Task: estimate the DFT (r2SCAN) result for strontium iridium boride (Sr2Ir5B4) (space group Fmmm).
Answer: formation energy -0.65 eV per atom

Q: What does r²SCAN, averaged at 300 K give for octalithium plumbate (space group R-3)?
A: The mean hole mass is 2.49 mₑ.

Q: What does Boltzmann equation in r²SCAN give for stillwellite-type LBGO (space group P3_1) (temperature: 300, grain: 20)?
A: The mean lattice thermal conductivity at 300 K by the Boltzmann equation in r2SCAN is 3.25 W/(m K), the lattice thermal conductivity in its worst direction at 300 K by the Boltzmann equation in r2SCAN is 2.53 W/(m K), the ratio of the best direction's lattice thermal conductivity to the worst's at 300 K by the Boltzmann equation in r2SCAN is 1.86, the mean width of the phonons, as a share of their frequency, at 300 K by the Boltzmann equation in r2SCAN is 2.1 %, the share of the lattice thermal conductivity that is tunnelling between modes at 300 K by the Boltzmann equation in r2SCAN is 14 % and the lattice thermal conductivity in r2SCAN at 300 K in grains of 20 nm is 1.8 W/(m K).

Task: estimate the hybrid DFT (HSE06) result for thallium titanium fluoride (Tl2TiF6) (space group Fm-3m).
Answer: calculated least direct gap 5.16 eV